Computed values

| Compound | System | Theory | Remark | Log10 of the rate of crossing the barrier in s⁻¹ (from the gas at 1 Torr, per free site, 400 °C) | Log10 of the rate of crossing the barrier in s⁻¹ (from the gas at 1 Torr, per free site, 600 °C) | Log10 of the rate of crossing the barrier in s⁻¹ (from the gas at 1 Torr, per free site, 800 °C) | Log10 of the rate of crossing the barrier in s⁻¹ (from the gas at 1 Torr, per free site, 1000 °C) | Log10 of the rate constant of crossing the barrier in s⁻¹ (from the adsorbed state, 400 °C) | Log10 of the rate constant of crossing the barrier in s⁻¹ (from the adsorbed state, 600 °C) |
|---|---|---|---|---|---|---|---|---|---|
| clean Si(001)-2x1, one Ge in the nearest non-bonded like site of the top layer | reaction SiH4(g) → SiH3* + H* (dissociative adsorption) at the two atoms of one dimer (bare Si and bare Si), 2.36 nm² surface cell | transition-state theory on HSE06-D3(BJ)//r2SCAN+rVV10 | r2SCAN+rVV10 missed its lab check on barriers | 4.0 | 3.8 | 3.7 | 3.7 | 9.8 | 10.3 |